Computed values

Calculations on TiO2:Al (rutile, 2 Al_Ti + 1 V_O in 8 f.u.) (lowest arrangement found, (101) film strained 50% of the way to the lattice of SnO2, space group P1) with r2SCAN+rVV10 (remark: not checked against measurements; the film keeps a shear from its dopants' order) yield a strain imposed on the film's plane through the basal lattice constant (positive if tensile) of 2.35 % and a strain imposed on the film's plane through lattice constant c (positive if tensile) of 4.19 %.
Calculations on TiO2:Y (rutile, 2 Y_Ti + 1 V_O in 8 f.u.) (lowest-energy configuration found, (110) film coherently strained to MoO2, space group P1) with r2SCAN+rVV10 (remark: not checked against measurements; the rutile cell is partly reconstructed; functionals give different space groups; for one orientation of the dopants; the film keeps a shear from its dopants' order) yield a strain imposed on the film's plane through the basal lattice constant (positive if tensile) of 2.34 % and a strain imposed on the film's plane through lattice constant c (positive if tensile) of -11.35 %.